DFT results

HfTiSi₄ (space group #22), -1.2% biaxial strain in the (001) plane by DFT (PBEsol) -> mean atomic volume 14.5 Å^3/atom
Sr2Pb3O8 (space group C2/m) by DFT (PBEsol) -> mean atomic volume 16.4 Å^3/atom
Zr₂Sn (space group #194) by DFT (PBEsol) -> mean atomic volume 21.4 Å^3/atom
CaLi₄P₂ (space group #166) by r2SCAN meta-GGA -> energy at which optical absorption first reaches 10 per micrometre 2.739 eV, reflectance R at λ = 589 nm 26.18 %, n at 589 nm 3.095, extinction coefficient k at 589 nm 0.000, n at 193 nm 1.787, extinction coefficient k at 193 nm 2.103
ScAlBr6 (space group Fm-3m) by PET-MAD-S 1.6+D3(BJ) (machine-learned potential) -> incompressibility 39 GPa
CoNiSi₄ (space group #59), -3% biaxial strain in the (100) plane by r2SCAN meta-GGA -> largest Co–ligand distance in the first coordination shell 2.300 Å, relative change in the (100) interplanar spacing 2.251 %
NbCo₂NiSi₅ (space group #156) by MACE-MPA-0 (machine-learned potential) -> C44 58.09 GPa, ν_H 0.342, longitudinal acoustic velocity (polycrystalline average) 6.869 km s⁻¹, transverse elastic wave velocity in the polycrystal 3.362 km s⁻¹, elastic-constant Debye temperature T_D 467.6 K
MgNiN (space group P4/mmm) by vdW-DF3-opt1 -> mean Fermi speed 3.344 10⁵ m/s, shear modulus (VRH average) 73.50 GPa, Young's modulus E in the Hill approximation 187.6 GPa, C11 191.7 GPa, C12 62.78 GPa, C13 75.77 GPa
Zr₂Pt₃ (space group #139) by PET-MAD-S 1.6 (machine-learned potential) (remark: without LO-TO splitting) -> highest phonon wavenumber at q = 0 (without LO–TO splitting) 207 cm^-1
PbMgSn₂Te₄ (space group #65) by TM -> mean atomic volume 30.3 Å^3/atom
HfV2Ta6C6 (space group Immm) by OFR2 -> DOS within ~0.4 eV of E_F 0.463 states/eV per atom
P2S2Se (space group R-3m) by DFT-LDA -> computed minimum direct band gap 0.371 eV
Au₂CuIn (space group #123) by PET-OMAD-S (machine-learned potential) -> lowest zone-center optical phonon frequency (negative if imaginary) 59.17 cm^-1
FeCoPd₆ (space group #123) by HSE06 hybrid DFT (remark: doubtful: it includes the strain energy of another functional's geometry) -> E_f -0.30 eV atom⁻¹
NaPbCoH₆ (space group #8) by MGGAC -> m_h* (harmonic average over directions) 1.050 m0
CaScPb₆ (space group #123) by r2SCAN meta-GGA -> E_f -0.30 eV atom⁻¹
YGaCl₆ (space group #148), on the lattice of BiGaCl6 by HSE06 hybrid DFT -> mean nearest-neighbour (NN) spacing 2.418 Å, average nearest-neighbor distance at the 6-coordinate Y site 2.659 Å
NpNi2 (space group Fd-3m) by rVV10 -> DOS within ~0.2 eV of E_F 2.112 states/eV per atom, spin polarisation near the Fermi level 78.01 %, max. atomic spin moment m_s 3.358 μB
MnSn₂O₂Cl₂ (space group #12), spins 120° spiral by rev-vdW-DF2 -> mean nearest-neighbour (NN) spacing 2.255 Å
InB3N4 (space group Cm) by HSE06 hybrid DFT -> computed energy gap 1.88 eV
In₃Ga₅As₈ (space group #160), R3m order with 12% unlike pairs by DFT (PBEsol) -> E_f -0.24 eV atom⁻¹
Sc₄ZrO (space group #15), +4.5% uniaxial strain along [100] by vdW-DF2 -> computed energy gap 0.00 eV
Sc₃TiO (space group #221) by HSE06 hybrid DFT (remark: not the ground state) -> mean atomic volume 18.0 Å^3/atom
hafnium molybdate (HfMo₂O₈) (space group #164) by r2SCAN+D3(BJ) -> m_h* (harmonic average over directions) 3.153 m0